{"formula": "gaseous HfCp2Cl⁻", "case": "singlet, anion of: chlorobis(cyclopentadienyl)hafnium", "xc": "ωB97M-V//ωB97X-D3(BJ)", "ΔE_elec(triplet − singlet) [eV]": 0.24}
{"formula": "gaseous La(NH2)", "case": "name: amidolanthanum", "xc": "r²SCAN-D4//ωB97X-D3(BJ)", "ΔE_elec(triplet − singlet) [eV]": 0.06}
{"formula": "gaseous TaHF3⁻", "case": "singlet, anion of: trifluorohydridotantalum", "xc": "B2GP-PLYP-D3(BJ)//ωB97X-D3(BJ)", "ΔE_elec(triplet − singlet) [eV]": 0.43}
{"formula": "gaseous ZrCl3⁻", "case": "singlet, anion of: zirconium trichloride", "xc": "B2GP-PLYP-D3(BJ)//ωB97X-D3(BJ)", "remark": "a ground state's spin is unsure; spin-contaminated", "ΔE_elec(triplet − singlet) [eV]": 0.08}
{"formula": "gaseous PtH⁺", "case": "singlet, cation of: platinum monohydride", "xc": "B2GP-PLYP-D3(BJ)//ωB97X-D3(BJ)", "remark": "the ion may have a lower form", "ΔE_elec(triplet − singlet) [eV]": 0.15}
{"formula": "gaseous Ta(NtBu)(NEtMe)", "case": "name: (tert-butylimido)(ethylmethylamido)tantalum", "xc": "PBE0-D3(BJ)//ωB97X-D3(BJ)", "ΔE_elec(triplet − singlet) [eV]": 0.34}
{"formula": "gaseous ZrOI⁻", "case": "singlet, anion of: iodooxozirconium", "xc": "B2GP-PLYP-D3(BJ)//ωB97X-D3(BJ)", "ΔE_elec(triplet − singlet) [eV]": 0.13}
{"formula": "gaseous AsF2⁻", "case": "singlet, anion of: arsenic difluoride", "xc": "B2GP-PLYP-D3(BJ)//ωB97X-D3(BJ)", "ΔE_elec(triplet − singlet) [eV]": 0.28}
{"formula": "gaseous YMe2⁻", "case": "singlet, anion of: dimethylyttrium", "xc": "r²SCAN-D4//ωB97X-D3(BJ)", "ΔE_elec(triplet − singlet) [eV]": 0.29}
{"formula": "gaseous ZrF(NMe2)2⁻", "case": "singlet, anion of: bis(dimethylamido)fluorozirconium", "xc": "r²SCAN-D4//ωB97X-D3(BJ)", "ΔE_elec(triplet − singlet) [eV]": 0.38}
{"formula": "gaseous Zr(NEtMe)3⁻", "case": "singlet, anion of: tris(ethylmethylamido)zirconium", "xc": "r²SCAN-D4//ωB97X-D3(BJ)", "remark": "more diffuse functions might bind the anion more", "ΔE_elec(triplet − singlet) [eV]": 0.23}
{"formula": "gaseous Ru(C4H6)", "case": "name: (butadiene)ruthenium", "xc": "r²SCAN-D4//ωB97X-D3(BJ)", "ΔE_elec(triplet − singlet) [eV]": 0.36}
{"formula": "gaseous Te(NMe2)⁺", "case": "singlet, cation of: (dimethylamido)tellurium", "xc": "ωB97M-V//ωB97X-D3(BJ)", "remark": "spin-contaminated", "ΔE_elec(triplet − singlet) [eV]": 0.15}
{"formula": "gaseous HfCpBr", "case": "name: bromo(cyclopentadienyl)hafnium", "xc": "ωB97M-V//ωB97X-D3(BJ)", "remark": "a ground state's spin is unsure; spin-contaminated", "ΔE_elec(triplet − singlet) [eV]": 0.23}
{"formula": "gaseous LaCl2⁻", "case": "singlet, anion of: lanthanum dichloride", "xc": "PBE0-D3(BJ)//ωB97X-D3(BJ)", "ΔE_elec(triplet − singlet) [eV]": 0.08}
{"formula": "gaseous HfCl(NH2)", "case": "name: amidochlorohafnium", "xc": "ωB97M-V//ωB97X-D3(BJ)", "remark": "the spin-orbit correction may lower a closed shell slightly too much", "ΔE_elec(triplet − singlet) [eV]": 0.68}
{"formula": "gaseous RhS2⁻", "case": "singlet, anion of: rhodium disulfide", "xc": "ωB97M-V//ωB97X-D3(BJ)", "remark": "a ground state's spin is unsure; spin-contaminated; lacks the spin-orbit correction", "ΔE_elec(triplet − singlet) [eV]": 0.13, "electronic energy of the quintet relative to the singlet [eV]": 0.59}
{"formula": "gaseous HfCpF", "case": "name: (cyclopentadienyl)fluorohafnium", "xc": "PBE0-D3(BJ)//ωB97X-D3(BJ)", "ΔE_elec(triplet − singlet) [eV]": 0.04}
{"formula": "gaseous Pd(OH)⁻", "case": "singlet, anion of: hydroxopalladium", "xc": "ωB97M-V//ωB97X-D3(BJ)", "ΔE_elec(triplet − singlet) [eV]": 0.48}
{"formula": "gaseous MoCl2Br3⁺", "case": "singlet, cation of: tribromodichloromolybdenum", "xc": "PBE0-D3(BJ)//ωB97X-D3(BJ)", "remark": "a ground state's spin is unsure", "ΔE_elec(triplet − singlet) [eV]": 0.28}
{"formula": "gaseous Zr(OiPr)2", "case": "name: diisopropoxozirconium", "xc": "B2GP-PLYP-D3(BJ)//ωB97X-D3(BJ)", "remark": "a ground state's spin is unsure", "ΔE_elec(triplet − singlet) [eV]": 0.03}
{"formula": "gaseous VOBr2⁺", "case": "singlet, cation of: dibromooxovanadium", "xc": "r²SCAN-D4//ωB97X-D3(BJ)", "ΔE_elec(triplet − singlet) [eV]": 1.04}
{"formula": "gaseous TaCl2(OH)", "case": "name: dichloro(hydroxo)tantalum", "xc": "B2GP-PLYP-D3(BJ)//ωB97X-D3(BJ)", "remark": "a ground state's spin is unsure", "ΔE_elec(triplet − singlet) [eV]": 0.09}
{"formula": "gaseous Se(vinyl)⁺", "case": "singlet, rearranged, cation of: vinylselenium", "xc": "r²SCAN-D4//ωB97X-D3(BJ)", "remark": "a ground state's spin is unsure", "ΔE_elec(triplet − singlet) [eV]": 0.10}
{"formula": "gaseous Rh(acac)2⁺", "case": "singlet, cation of: bis(acetylacetonato)rhodium", "xc": "ωB97M-V//ωB97X-D3(BJ)", "remark": "a ground state's spin is unsure", "ΔE_elec(triplet − singlet) [eV]": 0.08}
{"formula": "gaseous Ru(allyl)(CO)⁻", "case": "singlet, anion of: (allyl)(carbonyl)ruthenium", "xc": "PBE0-D3(BJ)//ωB97X-D3(BJ)", "remark": "a ground state's spin is unsure", "ΔE_elec(triplet − singlet) [eV]": 0.10}
{"formula": "gaseous WO2Me⁻", "case": "singlet, anion of: methyldioxotungsten", "xc": "B2GP-PLYP-D3(BJ)//ωB97X-D3(BJ)", "ΔE_elec(triplet − singlet) [eV]": 0.43}
{"formula": "gaseous Ru(C2H4)(CO)", "case": "name: carbonyl(ethylene)ruthenium", "xc": "r²SCAN-D4//ωB97X-D3(BJ)", "remark": "a ground state's spin is unsure", "ΔE_elec(triplet − singlet) [eV]": 0.19}
{"formula": "gaseous Rh(acac)", "case": "name: (acetylacetonato)rhodium", "xc": "r²SCAN-D4//ωB97X-D3(BJ)", "remark": "a ground state's spin is unsure", "ΔE_elec(triplet − singlet) [eV]": 0.08}
{"formula": "gaseous CClI", "case": "name: chloroiodomethylene", "xc": "ωB97M-V//ωB97X-D3(BJ)", "ΔE_elec(triplet − singlet) [eV]": 0.62}
{"formula": "gaseous IrOCl4⁺", "case": "singlet, rearranged, cation of: tetrachlorooxoiridium", "xc": "PBE0-D3(BJ)//ωB97X-D3(BJ)", "ΔE_elec(triplet − singlet) [eV]": 0.33}
{"formula": "gaseous Zr(O)H⁻", "case": "singlet, anion of: hydridooxozirconium", "xc": "PBE0-D3(BJ)//ωB97X-D3(BJ)", "ΔE_elec(triplet − singlet) [eV]": 0.18}